Simulation summary

At the Boltzmann equation in PET-MAD, on a structure that the potential relaxed and DFT didn't level, NaCuO2 [Cmcm] (temperature: 300) shows a relative coherence contribution to the lattice thermal conductivity at 300 K (BTE, machine-learned potential) of 4.32 %, a Γ_4ph/Γ_total of heat-carrying modes (300 K, BTE, ML potential) of 15.3 %, a thermal-conductivity-weighted median phonon mean free path at 300 K from the BTE with a machine-learning interatomic potential of 10.3 nm, a lattice thermal conductivity κa at 300 K (Boltzmann transport, ML potential) of 4.09 W/(m·K), a κL along b at 300 K (BTE, MLIP) of 4.58 W/(m·K) and a κL along c at 300 K (MLIP-BTE) of 18.37 W/(m·K).

According to r2SCAN meta-GGA, Cd2PCl [I-42d] has a bulk modulus B of 38 GPa.

According to DD-r²SCANH with spin-orbit coupling, Rb2TaNbO6 [I4mm] has an energy by which the lowest direct gap exceeds the band gap with the DD-r2SCANH functional of 0.00 eV.

At the Boltzmann equation in the hybrid HSE06 level, BeSeO4 [I-4] (temperature: 300) shows a HSE06-BTE ⟨κl⟩ at 300 K of 15.22 W/(m·K), a lattice thermal conductivity along the least conductive direction at 300 K (BTE, HSE06) of 11.93 W/(m·K), a κL,max/κL,min at 300 K (HSE06, BTE) of 1.41, a HSE06 mean relative line width of the phonon modes at 300 K from the Peierls-Boltzmann equation of 1.29 % and a κC/(κP + κC) at 300 K (phonon BTE, HSE06) of 0.92 %.

At the DD-r²SCANH with spin-orbit coupling level, ZnMoSeO₆ [P2₁2₁2] shows a calculated energy band gap of 5.25 eV.

According to r²SCAN+rVV10, Sr₅BiS₂F₉ [P4mm] has a net magnetic moment μ of 0.00 μB per atom.

At the r²SCAN+U level, Ba₃SrNiO₅ [P4/nmm] shows a net magnetic moment μ of 0.00 μB per atom.

According to Boltzmann equation in the hybrid HSE06, NbSbO₅ [C2/m] has a κC/(κP + κC) at 300 K (phonon BTE, HSE06) of 4.00 %, a κL,max/κL,min at 300 K (HSE06, BTE) of 2.91, a lattice thermal conductivity along the least conductive direction at 300 K (BTE, HSE06) of 9.12 W/(m·K), a HSE06 mean relative line width of the phonon modes at 300 K from the Peierls-Boltzmann equation of 1.70 % and a directionally averaged HSE06 κL at 300 K of 15.8 W/(m·K).